Computed values

Formula  System  Functional  Remark  Result
OH⁻-mediated Si–Sn bond scission in the SiGeSn model cluster SiH2(OH)-SnH3 in water  3 additional explicit water molecules, 1 M etchant, associative mechanism  ωB97M-V/SMD//B3LYP-D4  this method missed its lab check  product-complex free energy at 25 °C, referenced to the free reactants -87.8 kJ/mol
bare monoclinic ZrO2(-111)  etch step PF3(g) → F (on 1 Zr) + PF2 (on 1 O and 2 Zr) (PF3 breaking its P-F bond), 1.33 nm² cell  r²SCAN+rVV10  the saddle covers only a later part of the step  scissile F–P bond length in the transition structure 2.20 Å
the reaction Mo(CH2CHCH2)Cp(CO)2* + H* → MoCp(CO)2* + CH3CHCH2* on Mo(110) precovered with 11.4 H per nm²  1.75 nm² cell  harmonic transition-state theory on rev-vdW-DF2  this method missed its lab check on clean surfaces' barriers; an adsorbed state may be short-lived; the path may rise further; only an estimate, as no saddle converged; may be too fast, as any rise to the separated fragments isn't counted  log10 of the forward rate constant in s⁻¹ at 200 °C, per site at unit coverages -10.5; log10 of the forward rate constant in s⁻¹ at 300 °C, per site at unit coverages -6.0; log10 of the forward rate constant in s⁻¹ at 400 °C, per site at unit coverages -2.9
Al2O3-on-Al0.25Ga0.75N heterostructure with (0001) substrate orientation  O atom (bonded to 4 Al at 1.85 to 1.97 Å; 2.2 Å from the defect's centre; 2.6 Å into the amorphous Al2O3 from the interface at the Ga face (0001) of Al0.25Ga0.75N) at an O vacancy (charge 0; 0.8 Å into the amorphous Al2O3 from the interface at the Ga face (0001) of Al0.25Ga0.75N) in a stack  PBEsol ΔSCF on HSE06 geometries  atoms' shifts narrowly missed their lab check; one small model of the interface; the glass has partly ordered  change in the same atom's O 1s binding energy on introducing the defect 0.28 eV; O 1s initial-state shift referenced to the same atom without the defect 0.60 eV; final-state contribution to the O 1s core-level shift relative to the same atom without the defect -0.32 eV
amorphous In-Ga-Zn oxide (In:Ga:Zn = 2:1:1)  O atom (bonded to 2 In and 1 Ga; 3.73 Å from the defect) at interstitial H (charge -1; as a hydroxyl; nearest metals Zn at 2.5 Å, Zn at 2.6 Å, Ga at 2.7 Å, In at 2.8 Å and Ga at 3.0 Å)  LAK on r²SCAN geometries  such values missed their lab check; a learned potential made the glass; the structure isn't a minimum in HSE06; metals trap two of the electrons, and in HSE06 such forms are almost never as stable as charge +1; includes a lasting rearrangement of the glass  nuclear quadrupole coupling constant C_Q of ¹⁷O -3.95 MHz
gas-phase ion-pair dissociation e⁻ + ZnCl(OCH2CF3) → Zn(OCH2CF3)⁺ (rearranged) + Cl⁻ + e⁻  -  PBE0-D3(BJ)//ωB97X-D3(BJ)  not checked against measurements  thermochemical reaction threshold ΔE(0 K) 9.24 eV
the gas-phase reaction MoCl2(OiPr)3 → MoCl2(OiPr)2 + OiPr  -  a collision-limit estimate on r²SCAN-D4//PBE0-D3(BJ)  not checked against measurements  log10 of an upper bound on the high-pressure rate constant in s⁻¹ at 200 °C -10.8; log10 of an upper bound on the high-pressure rate constant in s⁻¹ at 300 °C -5.4; log10 of an upper bound on the high-pressure rate constant in s⁻¹ at 400 °C -1.6
reaction Hacac* → acac* + H* on Sc/Si-terminated ScSi(010) (axes c < a < b)  Hacac: acetylacetone (enol), acac: acetylacetonate  RPBE//rev-vdW-DF2  not checked against measurements; the program warned about an electronic state  ΔE of reaction with adsorbates at infinite separation -0.81 eV
methylated a-SiO2 (SiOCH model) with 2.8 Si-CH3 and 1.4 OH per nm²  reaction O-H* + IMe → O* and (IMe·H)* (IMe = 1,3-dimethylimidazol-2-ylidene), cell footprint 1.45 nm²  ωB97M-V//r²SCAN+rVV10  not checked against measurements; one patch of a glass that a learned potential made; the slab may have a lower form  ΔE_rxn (separated reactants → adsorbed products) -1.32 eV
bare TiN(100) against amorphous SiO2 terminated by 4.1 OH per nm²  initial uptake of bis(cyclopentadienyl)ruthenium with no inhibitor, gas-phase precursor at a pressure of 10 Pa  transition-state theory on optB88-vdW//r²SCAN+rVV10 (no better than guessing on published processes)  r2SCAN+rVV10 missed its lab check on sticking probabilities; first steps on ideal surfaces, not a film's selectivity; one patch of a glass that a learned potential made; the limits are for a further step that takes 1 s or no time; the slab has a lower form; this approach missed its lab check on selectivity; uptake on TiN(100) may be too high  lower-bound estimate of the decadic logarithm of the uptake-rate ratio of TiN(100) to SiO2 at 150 °C 3.5; lower-bound estimate of the decadic logarithm of the uptake-rate ratio of TiN(100) to SiO2 at 250 °C 2.0; lower-bound estimate of the decadic logarithm of the uptake-rate ratio of TiN(100) to SiO2 at 350 °C 1.1; log10(r_TiN(100)/r_SiO2) upper bound (150 °C) 7.9; log10(r_TiN(100)/r_SiO2) upper bound (250 °C) 5.6; log10(r_TiN(100)/r_SiO2) upper bound (350 °C) 4.1
the gas-phase dissociative electron attachment e⁻ + GaMe2(OCH2CF3) → GaMe(OCH2CF3)⁻ + CH3  -  ωB97M-V//ωB97X-D3(BJ)  not checked against measurements  thermochemical reaction threshold ΔE(0 K) 1.37 eV
a-Si3N4 slab terminated by NH2 (4.3 nm⁻²) and NH (4.3 nm⁻²)  reaction Ru(chd)(CO)3 → Ru(chd)(CO)2* + CO (Ru(chd)(CO)3 = tricarbonyl(1,3-cyclohexadiene)ruthenium) at a full inhibitor layer of butanal (bound by butanal → C4H8O*; 0.9 per nm²), 1.16 nm² supercell, gas pressure 10 Pa  transition-state theory on optB88-vdW//r²SCAN+rVV10  not checked against measurements; an unconfirmed saddle; its edge-sharing tetrahedra may be unusually reactive; one patch of a glass that a learned potential made; the slab has a lower form; with estimated vibrations  Arrhenius activation energy referenced to the adsorbed state at 250 °C 1.48 eV; lg(k/s⁻¹) for the reaction starting from the adsorbed state, 250 °C -1.2; log10 of the back-reaction rate constant in s⁻¹ at 250 °C 6.1; log10 of the reactive sticking coefficient at 250 °C -10.8